compound	space group	case	theory	result
K2Ag4S3	C2/m, No. 12	K self-interstitial (K_{i})	r²SCAN with HSE06 band edges	(0/+) charge transition level above the VBM 0.86 eV; (0/+) charge transition level below the CBM 0.02 eV
Sn2P2Se6	P21/c, No. 14	I incorporated on the Se sublattice (ISe), site 4e at 0.1 0.19 0.94	r²SCAN+rVV10 with HSE06 band edges	(-/+) charge transition level above the VBM 1.08 eV; (-/+) charge transition level below the CBM 0.63 eV